Simulation summary

We ran RPBE on a Si self-interstitial in WSi₂ (tungsten disilicide) [No. 139] (remark: the same calculation in r2SCAN missed its lab check on diffusion in compounds) and found that its E_m in the basal plane is 0.37 eV and its E_m along c is 2.07 eV.
When Sbᵢ diffusion in RuSi (ruthenium monosilicide) [No. 221] is calculated with RPBE on r²SCAN geometries (remark: not checked against measurements), the migration energy for three-dimensional diffusion is 2.33 eV and the solution energy at the highest saddle point, relative to bulk Sb is 10.74 eV.
We ran r²SCAN on Mo diffusion via vacancies in Mo₃Al [No. 223] (diffusion of the material's own atoms) (remark: not checked against measurements; an upper bound; activation energies built on it missed their lab check) and found that its migration energy for three-dimensional diffusion is 3.52 eV.
We ran RPBE on r²SCAN geometries on vacancy-mediated migration of Sn in HfN (hafnium nitride) [No. 225] (occupying the Hf lattice site, associated with a missing Hf atom) (remark: not checked against measurements; activation energies built on it missed their lab check) and found that its migration energy for three-dimensional diffusion is 3.46 eV and its peak energy of the highest impurity–vacancy exchange step, measured from the most strongly bound impurity–vacancy pair is 1.13 eV.
We ran PBEsol on r²SCAN geometries on Cu migration by the vacancy mechanism in OsAl [Pm-3m] (on Al's site, paired with a vacancy of Al) (remark: not checked against measurements; an upper bound; a lower path may be missing; activation energies built on it missed their lab check) and found that its migration energy for three-dimensional diffusion is 3.30 eV and its peak energy of the highest impurity–vacancy exchange step, measured from the most strongly bound impurity–vacancy pair is 1.30 eV.
When diffusion of the pair of substitutional O and a vacancy on N sites along the (10-12) twin boundary in WC-type TaN is calculated with r²SCAN (remark: not checked against measurements), the migration energy barrier in the [101̄1̄] direction is 5.01 eV.
We ran optB86b-vdW on r²SCAN geometries on vacancy-mediated migration of Sb in NiAl (nickel monoaluminide) [No. 221] (starting from Sb_Ni + V_Ni, lowest-energy pair with Sb moved to the Al site) (remark: not checked against measurements; an upper bound; activation energies built on it missed their lab check) and found that its migration energy for three-dimensional diffusion is 2.31 eV and its peak energy of the highest impurity–vacancy exchange step, measured from the most strongly bound impurity–vacancy pair is 1.15 eV.
We ran RPBE on r²SCAN geometries on vacancy-mediated migration of Nb in VN (vanadium nitride) [No. 187] (occupying the V lattice site, associated with a missing V atom) (remark: not checked against measurements; activation energies built on it missed their lab check) and found that its barrier to migration parallel to the (001) plane is 2.85 eV, its upper bound on the migration barrier for three-dimensional diffusion is 3.08 eV and its peak energy of the highest impurity–vacancy exchange step, measured from the most strongly bound impurity–vacancy pair is 2.85 eV.